1. bare Ir(111) surface, surface Ir atom (bonded to 9 Ir, and to Si of the adsorbate; 0.1 Å above the adsorbate-free surface's top heavy atom) beside reacted SiMe3Cl (split into C3H9Si (on Ir) and Cl (on Ir)), adsorbed at a surface density of 0.98 × 10¹⁴ per cm²: r2SCAN on r2SCAN+rVV10 geometries (remark: other products may be lower) ground-state partial charge on Ir from Bader analysis -0.52 e, Bader charge on Ir in the core-hole state, including the charge of the hole -0.64 e